DFT results

Compound	Theory	Remark	Result
crystalline Hf₃TaN₄ gate electrode on a-ZrO₂, with 4.5 O/nm² at the interface	r²SCAN	a learned potential made the glass	Φm of the separated electrode 5.896 eV
CuSi gate electrode on a-HfO₂	r²SCAN	a learned potential made the glass	Φm of the separated electrode 4.585 eV; rigid work of separation 1.644 J/m^2